Simulation summary

Formula; Theory; Hirshfeld partial charge on the Ru atom of the first reactant [e]; Si–H bond length (reacting bond, second reactant) [Å]; BO_Mayer(Si–H) of the reacting bond in reactant 2; q(Si) (Hirshfeld, second reactant) [e]
the gas-phase oxidative addition RuCl2(CO)2 + SiH2Cl2 → RuH(SiHCl2)Cl2(CO)2; ωB97X-D3(BJ); 0.47; 1.47; 0.94; 0.35